Simulation summary

HSE12s gives MoGeO₂ (R3̄m, rhombohedral) a calculated band gap Eg of 0.0 eV. r2SCAN predicts that MgHfAu₂Si₂ (P6̄m2, hexagonal) has a calculated band gap Eg of 0.0 eV. PBEsol+U predicts that LiCuF₂ (R3̄m, rhombohedral) has a calculated band gap Eg of 2.2 eV. LDA gives NbAuIn2 (P4/mmm) (on the lattice of NbCuIn2) a calculated band gap Eg of 0.0 eV. r2SCAN+rVV10 gives Sr₂Cu₂NiO₂Se₂ (I4/mmm, tetragonal) a calculated band gap Eg of 0.0 eV. DD-RSH-CAM gives Sr2AlNbO6 (Fm-3m) a calculated band gap Eg of 5.8 eV. HSE06 predicts that InGaAlN3 (P3m1) (+2% uniaxial strain along [0001]) has a calculated band gap Eg of 1.8 eV. rVV10 gives Ag₂P₂O₇ (C2/m, monoclinic) (+3.38% shear strain between [001] and [010]) a calculated band gap Eg of 0.0 eV. HISS gives ordered InP₀.₅Sb₀.₅ (R3m, rhombohedral) a calculated band gap Eg of 0.3 eV. GW (G0W0 from r2SCAN) gives HgGaBr4 (P-1) (at 6 GPa) a calculated band gap Eg of 4.0 eV. r2SCAN+D3(BJ) predicts that Cs₃BO₃ (P6₃/m, hexagonal) has a calculated band gap Eg of 1.3 eV. rVV10 gives ordered NbS₀.₅Se₁.₅ (P3m1, trigonal) a calculated band gap Eg of 0.0 eV.